transition-state theory on r²SCAN+rVV10 run on one Mo atom adsorbed on two Ir monolayers grown pseudomorphically on Ru(0001) (remark: not checked against measurements; the program warned about an electronic state; the added element's arrangement is assumed) finished: hop frequency per pathway in the easiest direction at 25 °C = 88 s⁻¹, hop frequency per pathway in the easiest direction at 100 °C = 12000 s⁻¹, hop frequency per pathway in the easiest direction at 250 °C = 3.3e+06 s⁻¹, hop frequency per pathway in the easiest direction at 400 °C = 7.4e+07 s⁻¹
transition-state theory on r²SCAN+rVV10 run on isolated Cu adatom on Mo(110) with 25% Ru in the top layer (remark: not checked against measurements; the added element's arrangement is assumed) finished: hop frequency per pathway in the easiest direction at 25 °C = 380000 s⁻¹, hop frequency per pathway in the easiest direction at 100 °C = 8.3e+06 s⁻¹, hop frequency per pathway in the easiest direction at 250 °C = 2.8e+08 s⁻¹, hop frequency per pathway in the easiest direction at 400 °C = 2e+09 s⁻¹
transition-state theory on RPBE with r²SCAN+rVV10's prefactor run on isolated Mo adatom on Ta(110) with 25% Cu in the top layer (remark: not checked against measurements; the added element's arrangement is assumed) finished: hop frequency per pathway in the easiest direction at 25 °C = 1.2e-07 s⁻¹, hop frequency per pathway in the easiest direction at 100 °C = 0.0010 s⁻¹, hop frequency per pathway in the easiest direction at 250 °C = 33 s⁻¹, hop frequency per pathway in the easiest direction at 400 °C = 10000 s⁻¹
transition-state theory on RPBE run on one Ir adatom on the Co(0001) surface biaxially compressed by 3% (remark: not checked against measurements) finished: hop frequency per pathway in the easiest direction at 25 °C = 1.5e+10 s⁻¹, hop frequency per pathway in the easiest direction at 100 °C = 3.9e+10 s⁻¹
transition-state theory on RPBE with PBEsol's prefactor run on single Rh adatom on a bilayer of Ir adopting the in-plane lattice of Rh(111) (remark: not checked against measurements; the added element's arrangement is assumed) finished: hop frequency per pathway in the easiest direction at 25 °C = 7.6e+08 s⁻¹, hop frequency per pathway in the easiest direction at 100 °C = 3.8e+09 s⁻¹, hop frequency per pathway in the easiest direction at 250 °C = 2.4e+10 s⁻¹, hop frequency per pathway in the easiest direction at 400 °C = 6.5e+10 s⁻¹
transition-state theory on RPBE with r²SCAN+rVV10's prefactor run on one Ir adatom on strained W(110) (εxx = εyy = +3%) (remark: not checked against measurements) finished: hop frequency per pathway in the easiest direction at 25 °C = 0.051 s⁻¹, hop frequency per pathway in the easiest direction at 100 °C = 23 s⁻¹, hop frequency per pathway in the easiest direction at 250 °C = 23000 s⁻¹, hop frequency per pathway in the easiest direction at 400 °C = 1.1e+06 s⁻¹
transition-state theory on PBEsol run on a single Cu adatom on Ti(0001) under 1.5% of biaxial compression (remark: not checked against measurements; the program warned about an electronic state; only a scale, as the barrier is under 3 kT) finished: hop frequency per pathway in the easiest direction at 25 °C = 7e+11 s⁻¹, hop frequency per pathway in the easiest direction at 100 °C = 8.8e+11 s⁻¹, hop frequency per pathway in the easiest direction at 250 °C = 1.1e+12 s⁻¹, hop frequency per pathway in the easiest direction at 400 °C = 1.3e+12 s⁻¹
transition-state theory on r²SCAN+rVV10 run on single phosphorus atom on the (111) face of iridium (remark: this method missed its lab check on barriers) finished: hop frequency per pathway in the easiest direction at 25 °C = 2600 s⁻¹, hop frequency per pathway in the easiest direction at 100 °C = 190000 s⁻¹, hop frequency per pathway in the easiest direction at 250 °C = 2.7e+07 s⁻¹, hop frequency per pathway in the easiest direction at 400 °C = 4.1e+08 s⁻¹
transition-state theory on RPBE with r²SCAN+rVV10's prefactor run on a single Mn adatom on bare TiN(100) (remark: the same calculation in r2SCAN+rVV10 missed its lab check on barriers; the program warned about an electronic state) finished: hop frequency per pathway in the easiest direction at 25 °C = 3.4e+08 s⁻¹, hop frequency per pathway in the easiest direction at 100 °C = 1.8e+09 s⁻¹, hop frequency per pathway in the easiest direction at 250 °C = 1.3e+10 s⁻¹, hop frequency per pathway in the easiest direction at 400 °C = 3.7e+10 s⁻¹
transition-state theory on r²SCAN+rVV10 with PBEsol's prefactor run on a single Cu adatom on Cu(100) with Cr in a quarter of its top layer (remark: not checked against measurements; the added element's arrangement is assumed) finished: hop frequency per pathway in the easiest direction at 25 °C = 140 s⁻¹, hop frequency per pathway in the easiest direction at 100 °C = 18000 s⁻¹, hop frequency per pathway in the easiest direction at 250 °C = 4.4e+06 s⁻¹, hop frequency per pathway in the easiest direction at 400 °C = 9.5e+07 s⁻¹
transition-state theory on PBEsol with r²SCAN+rVV10's prefactor run on Si_1 on clean AlN(10-10) (remark: the same calculation in r2SCAN+rVV10 missed its lab check on barriers) finished: hop frequency per pathway in the easiest direction at 25 °C = 7.7e+08 s⁻¹, hop frequency per pathway in the easiest direction at 100 °C = 4.4e+09 s⁻¹, hop frequency per pathway in the easiest direction at 250 °C = 3.1e+10 s⁻¹, hop frequency per pathway in the easiest direction at 400 °C = 9.3e+10 s⁻¹
transition-state theory on r²SCAN+rVV10 with RPBE's prefactor run on single sulfur atom on the (111) face of nickel (remark: this method missed its lab check on barriers) finished: hop frequency per pathway in the easiest direction at 25 °C = 2.8e+07 s⁻¹, hop frequency per pathway in the easiest direction at 100 °C = 3.2e+08 s⁻¹, hop frequency per pathway in the easiest direction at 250 °C = 5.1e+09 s⁻¹, hop frequency per pathway in the easiest direction at 400 °C = 2.4e+10 s⁻¹
transition-state theory on r²SCAN+rVV10 with RPBE's prefactor run on a single N adatom on Fe(100) (remark: this method missed its lab check on barriers) finished: hop frequency per pathway in the easiest direction at 25 °C = 7.1e-10 s⁻¹, hop frequency per pathway in the easiest direction at 100 °C = 1.9e-05 s⁻¹, hop frequency per pathway in the easiest direction at 250 °C = 2.2 s⁻¹, hop frequency per pathway in the easiest direction at 400 °C = 1400 s⁻¹
transition-state theory on RPBE with r²SCAN+rVV10's prefactor run on single Al atom adsorbed on Al(111) (remark: the same calculation in r2SCAN+rVV10 missed its lab check on barriers; only a scale, as the barrier is under 3 kT) finished: hop frequency per pathway in the easiest direction at 25 °C = 8.1e+11 s⁻¹, hop frequency per pathway in the easiest direction at 100 °C = 1.1e+12 s⁻¹, hop frequency per pathway in the easiest direction at 250 °C = 1.5e+12 s⁻¹, hop frequency per pathway in the easiest direction at 400 °C = 1.8e+12 s⁻¹
transition-state theory on rev-vdW-DF2 with r²SCAN+rVV10's prefactor run on a single Au adatom on bare α-Al2O3(0001) (remark: the same calculation in r2SCAN+rVV10 missed its lab check on barriers) finished: hop frequency per pathway in the easiest direction at 25 °C = 2.5e+08 s⁻¹, hop frequency per pathway in the easiest direction at 100 °C = 1.4e+09 s⁻¹, hop frequency per pathway in the easiest direction at 250 °C = 1.1e+10 s⁻¹, hop frequency per pathway in the easiest direction at 400 °C = 3.2e+10 s⁻¹
transition-state theory on PBEsol with r²SCAN+rVV10's prefactor run on a single H adatom on Pt(111) (remark: the same calculation in r2SCAN+rVV10 missed its lab check on barriers) finished: hop frequency per pathway in the easiest direction at 25 °C = 5.3e+11 s⁻¹
transition-state theory on r²SCAN+rVV10 with PBEsol's prefactor run on single Zr atom adsorbed on Zr(0001) (remark: this method missed its lab check on barriers; the slab's magnetism may be an artefact) finished: hop frequency per pathway in the easiest direction at 25 °C = 6.7e+10 s⁻¹
transition-state theory on PBEsol with r²SCAN+rVV10's prefactor run on one Cu adatom on the Au(111) surface biaxially compressed by 3% (remark: not checked against measurements) finished: hop frequency per pathway in the easiest direction at 25 °C = 6.6e+10 s⁻¹
transition-state theory on rev-vdW-DF2 with r²SCAN+rVV10's prefactor run on W_1 on clean ZrN(100) (remark: the same calculation in r2SCAN+rVV10 missed its lab check on barriers; the program warned about an electronic state) finished: hop frequency per pathway in the easiest direction at 25 °C = 3.1e-15 s⁻¹, hop frequency per pathway in the easiest direction at 100 °C = 8e-10 s⁻¹, hop frequency per pathway in the easiest direction at 250 °C = 0.0012 s⁻¹, hop frequency per pathway in the easiest direction at 400 °C = 3.0 s⁻¹
transition-state theory on RPBE with rev-vdW-DF2's prefactor run on Mo/β-Mo2N(001) (single adatom, clean surface) (remark: the same calculation in r2SCAN+rVV10 missed its lab check on barriers; the adatom is metastable, as it's lower once it enters or rearranges the surface) finished: hop frequency per pathway in the easiest direction at 25 °C = 150 s⁻¹, hop frequency per pathway in the easiest direction at 100 °C = 16000 s⁻¹, hop frequency per pathway in the easiest direction at 250 °C = 3.2e+06 s⁻¹, hop frequency per pathway in the easiest direction at 400 °C = 6.1e+07 s⁻¹
transition-state theory on r²SCAN+rVV10 run on a single Cu adatom on graphene (remark: this method missed its lab check on barriers; only a scale, as the barrier is under 3 kT) finished: hop frequency per pathway in the easiest direction at 25 °C = 7.9e+11 s⁻¹, hop frequency per pathway in the easiest direction at 100 °C = 8.2e+11 s⁻¹, hop frequency per pathway in the easiest direction at 250 °C = 8.5e+11 s⁻¹, hop frequency per pathway in the easiest direction at 400 °C = 8.6e+11 s⁻¹